Simulation summary

* Ba$_8$Bi$_3$SbBr$_4$ (space group R$\bar{3}$m, rhombohedral): r2SCAN+rVV10 n(Sb 5s) per atom summed over filled states 1.8, barycentre of the filled part of the Sb 5s band referenced to the valence band edge E$_v$ -7.45 eV, n(Sb 5p) per atom summed over filled states 5.0, barycentre of the filled part of the Sb 5p band referenced to the valence band edge E$_v$ -0.63 eV, n(Br 4p) per atom summed over filled states 5.8, barycentre of the filled part of the Br 4p band referenced to the valence band edge E$_v$ -4.46 eV
* RbCuScS$_3$ (space group Cmcm, orthorhombic): DFT (r2SCAN) intraband plasma frequency 1.79 eV, square root of the mean-square Fermi velocity 2.41 ×10⁵ m/s, interconnect figure of merit ρλ 39.7 ×10⁻¹⁶ Ω m², minimum plasma energy ħω_p 0.13 eV, largest principal plasma frequency 2.46 eV, best-axis ρλ 19.5 ×10⁻¹⁶ Ω m²
* Ca$_2$RuIr$_3$Ga$_4$ (space group P$\bar{4}$m2, tetragonal): DFT (r2SCAN) intraband plasma frequency 3.64 eV, square root of the mean-square Fermi velocity 4.52 ×10⁵ m/s, interconnect figure of merit ρλ 17.4 ×10⁻¹⁶ Ω m², minimum plasma energy ħω_p 1.97 eV, largest principal plasma frequency 4.24 eV, best-axis ρλ 12.9 ×10⁻¹⁶ Ω m²
* Fe$_4$(PO$_4$)$_3$ (space group Cc, monoclinic): r2SCAN+U average QTAIM charge of Fe 1.65 e, average QTAIM charge of P 3.88 e, average QTAIM charge of O -1.52 e
* MgGa$_4$Al (space group P6/mmm, hexagonal): DFT (r2SCAN) N_4s(E$_F$) of Ga in states/(eV·Ga atom) 0.088, N_4p(E$_F$) of Ga in states/(eV·Ga atom) 0.28, N_3p(E$_F$) of Al in states/(eV·Al atom) 0.20
* CoGa$_4$Al (space group I4/mcm, tetragonal): DFT (r2SCAN) interband part of Im ε(ω) at a photon energy of 3 eV 31, interband part of Im ε(ω) at a photon energy of 5 eV 8.4
* Ge$_2$MoO$_6$ (space group C2/c, monoclinic): r2SCAN+U spin splitting between the valence band edges 1.65 eV, CBM offset between the two spin channels 0.99 eV
* Ba$_2$SrSnS$_4$ (space group Imma, orthorhombic): r2SCAN+rVV10 a-axis hole mass m$_h$,a 0.75 m_0, c-axis hole mass m$_h$,c 0.89 m_0, hole effective mass along b 0.97 m_0
* La3Y13 (space group Amm2): DFT (r2SCAN) minimum Y–Y interatomic distance 3.57 Å, minimum La–Y interatomic distance 3.59 Å
* La$_4$Ag$_3$Sn (space group I4/mmm, tetragonal): DFT (r2SCAN) product of resistivity and electron mean free path along the least favourable axis 24.7 ×10⁻¹⁶ Ω m², current spin polarisation P 10 %
* Sr$_2$CuIn$_3$ (space group Fmmm, orthorhombic): DFT (r2SCAN) intraband plasma frequency 3.85 eV, square root of the mean-square Fermi velocity 5.50 ×10⁵ m/s, interconnect figure of merit ρλ 20.4 ×10⁻¹⁶ Ω m², minimum plasma energy ħω_p 3.47 eV, largest principal plasma frequency 4.47 eV, best-axis ρλ 14.6 ×10⁻¹⁶ Ω m²
* PdAu$_6$ (space group P4/mmm, tetragonal): DFT (r2SCAN) n(Pd 4d) per atom summed over filled states 9.5, centre of gravity of the occupied Pd 4d states with respect to the Fermi energy -2.14 eV, n(Au 5d) per atom summed over filled states 9.8, centre of gravity of the occupied Au 5d states with respect to the Fermi energy -3.99 eV
* Ti$_5$Si (space group R32, rhombohedral): DFT (r2SCAN) unscreened free-carrier plasma energy ħω_p 2.63 eV, smallest eigenvalue of the unscreened plasma frequency tensor 2.24 eV, energy of the lowest plasmon mode 17.50 eV, solar absorptance of an opaque sample 41 %, light transmittance τ$_v$ of a 10 nm layer 16 %, spectral width of the indefinite-permittivity range 0.00 eV
* Ba$_2$Ag$_3$GaGe$_4$ (space group P$\bar{4}$m2, tetragonal): DFT (r2SCAN) mean interband ε″ (800–2500 nm) 26
* cerium gallate (space group Pnma, #62): hybrid DFT (HSE06) magnitude of the largest Ce magnetic moment within atomic spheres 0.94 Bohr magnetons
* Ni6AlGe (space group P4/mmm): DFT (r2SCAN) N_3d(E$_F$) of Ni in states/(eV·Ni atom) 0.81, N_3p(E$_F$) of Al in states/(eV·Al atom) 0.068, N_4s(E$_F$) of Ge in states/(eV·Ge atom) 0.014, N_4p(E$_F$) of Ge in states/(eV·Ge atom) 0.11
* Pd7Cu2Zn2 (space group C2/m): DFT (r2SCAN) mean interband ε″ (800–2500 nm) 43
* Zr5TiZn6 (space group Cmmm): DFT (r2SCAN) principal EFG component V$_{zz}$ at the Ti site -0.67 ×10²¹ V/m², Ti-site field-gradient asymmetry parameter 0.08, magnitude of e²qQ/h at the Ti site 3.99 MHz, highest zero-field quadrupole resonance frequency of the Ti nuclei 0.854 MHz
* MgPdTi$_6$S$_{12}$ (space group C2/m, monoclinic): DFT (r2SCAN) n(Pd 4d) per atom summed over filled states 9.0, centre of gravity of the occupied Pd 4d states with respect to the Fermi energy -2.86 eV, n(Ti 3d) per atom summed over filled states 2.7, centre of gravity of the occupied Ti 3d states with respect to the Fermi energy -3.55 eV, n(S 3p) per atom summed over filled states 4.7, centre of gravity of the occupied S 3p states with respect to the Fermi energy -3.94 eV
* Cu$_5$Si (space group P4/mmm, tetragonal): DFT (r2SCAN) E$_{form}$ 0.06 eV/atom
* Sr$_2$GeS$_4$ (space group Pnma, orthorhombic): r2SCAN+rVV10 principal EFG component V$_{zz}$ at the Ge site 2.10 ×10²¹ V/m², Ge-site field-gradient asymmetry parameter 0.91, magnitude of e²qQ/h at the Ge site 9.96 MHz, highest zero-field quadrupole resonance frequency of the Ge nuclei 1.54 MHz
* (NH$_4$)$_2$Nd$_2$(CO$_3$)(C$_2$O$_4$)$_3$·2H$_2$O (space group P$\bar{1}$, triclinic): r2SCAN+rVV10 average QTAIM charge of N -1.18 e, average QTAIM charge of H 0.55 e, average QTAIM charge of Nd 2.33 e, average QTAIM charge of C 1.84 e, average QTAIM charge of O -1.28 e
* Hf$_3$Ir$_2$Au$_3$ (space group P$\bar{6}$2m, hexagonal): DFT (r2SCAN) average QTAIM charge of Hf 1.84 e, average QTAIM charge of Ir -1.60 e, average QTAIM charge of Au -0.78 e
* Ba2InTe4 (space group P-1): r2SCAN+rVV10 E$_{hull}$ 17 meV per atom, E$_{coh}$ per atom 3.82 eV/atom, ρ$_{calc}$ 5.57 g/cc, formation energy per atom including spin-orbit coupling -1.369 eV/atom